First-principles data

The (111) surface of cubic Li2NaSb (Fm-3m) was studied in r2SCAN+rVV10, where its ionization potential equals 2.6 eV.
Within DFT-r2SCAN, the (12-32) surface of rhombohedral Co15Ti2Y2 (R-3m) is found to have a surface energy of 2.2 J/m2.
Within r2SCAN+rVV10, IrSi3P3 (P1) is found to have a formation energy of -0.4 eV/atom.
Within r2SCAN+rVV10, a neutral vacancy on the selenium sublattice (VSe) in trigonal Ge3TeSe2 (P3m1) is found to have a change of the net moment by a vacancy of 0.00 μB.
A boron atom occupying a gallium lattice site (BGa) in monoclinic Ga2Ag2Se3S (C2) was studied in the study of a defect (r2SCAN, against HSE06's band edges), where its defect's formation energy in mid-gap, under the growth that favours it equals 0.79 eV.
Within DFT-r2SCAN, α′-Ag3In (Pm-3m) is found to have a formation energy of 0.0 eV/atom.
The (010) surface of olivine-type ScLiSiO4 was studied in DFT-r2SCAN, where its ionization potential equals 6.8 eV.
The (100) surface of La2CdSe4 (Fd-3m) was studied in r2SCAN+rVV10 (remark: may be polar), where its surface energy equals 0.7 J/m2.
Within DFT-r2SCAN, tetragonal Pd4Y2P3 (I-4m2) is found to have a shear modulus of 35 GPa and a Young's modulus of 97 GPa.
The (100) surface of LiTiCoGe (F-43m) (no spin) was studied in DFT-PBEsol (remark: may be polar), where its surface energy equals 2.2 J/m2.
The (10-3) surface of monoclinic In5Co2Hf4 (P2/m) was studied in DFT-r2SCAN, where its work function equals 4.4 eV.
tetragonal Zr2SiAsTe2 (P-4m2) was studied in DFT-r2SCAN, where its magnetic moment equals 0.0 μB/atom.
The (001) surface of orthorhombic Sn3KAs3 (Pnma) was studied in RPBE (remark: relaxed again to a c axis 9% longer than its try's), where its adsorption energy of O by RPBE equals 0.21 eV, its adsorption energy of CO by RPBE equals -0.12 eV and its adsorption energy of O less that of CO by RPBE equals 0.33 eV.
The (110) surface of tetragonal CuVTi (P4/nmm) was studied in DFT-r2SCAN, where its surface energy equals 2.1 J/m2.
tetragonal Ag3Mn2 (P4/m) was studied in DFT-r2SCAN, where its magnetic moment equals 0.0 μB/atom.
Within r2SCAN+rVV10, against HSE06's band edges, Ge on S's site in Ge2SeS (Pmc21) is found to have a defect's donor level, below the conduction-band bottom of 1.29 eV, a defect's acceptor level, above the valence-band top of 0.62 eV and a defect's deepest level, from the nearer band edge of 0.62 eV.
cubic CoP3 (cobalt triphosphide) (Im-3) was studied in DFT-HSE06, where its calculated band gap equals 0.2 eV. In the lab, it shows a band gap of 0.43 eV (skutterudite, 298 K).
orthorhombic AgCu9 (Pmmm) was studied in DFT-r2SCAN, where its magnetic moment equals 0.0 μB/atom.
orthorhombic ScLaSrO4 (Cmc21) was studied in DFT-HSE06, where its calculated least direct gap equals 5.42 eV, its density equals 5.42 g/cm³ and its energy above competing phases equals 34 meV/atom.
Within r2SCAN+rVV10, the (10-11) surface of rhombohedral ReLiO3 (R3c) is found to have a surface energy of 1.4 J/m2.
rhombohedral In4CdSb4Se (R3m) was studied in r2SCAN+rVV10, where its volume equals 34 Å³/atom.
Within r2SCAN+U, CaVP2O7 (P-1) is found to have a shear modulus of 49 GPa and a Young's modulus of 122 GPa.
rhombohedral Zr4C3N (R-3m) was studied in OFR2, where its magnetic moment equals 0.0 μB/atom.
monoclinic Sc5Se7 (C2/m) was studied in DFT-r2SCAN, where its surface energy of the lowest termination of the easiest face equals 0.31 J/m² and its work function of the lowest termination of the easiest face equals 4.19 eV.
The (103) surface of ThCo2Ge2 (I4/mmm) was studied in BEEF-vdW, on RPBE's structures, where its adsorption energy of O by BEEF-vdW equals -1.64 eV.
Within DFT-r2SCAN, orthorhombic V2TiN3 (Immm) is found to have a magnetic moment of 0.0 μB/atom.
triclinic In2SiS3 (P-1) was studied in an optimally tuned hybrid with spin-orbit coupling, where its calculated band gap equals 2.1 eV.
The (110) surface of cubic Co3ScC (Pm-3m) was studied in DFT-r2SCAN, where its work function equals 4.0 eV.
Within DFT-r2SCAN, HfAl2Ge (I-4m2) is found to have a formation energy of -0.3 eV/atom.
Sc2Co2Ni15 (R-3m) was studied in DFT-r2SCAN, where its formation energy equals -0.1 eV/atom.
Within r2SCAN+rVV10, cubic FeTeSe (P213) is found to have a density of 8.05 g/cm³, an energy above competing phases of 87 meV/atom and a cohesive energy of 3.55 eV/atom.
The (21-30) surface of hexagonal Pt2Pd3La (P6/mmm) was studied in DFT-r2SCAN, where its surface energy equals 1.5 J/m2.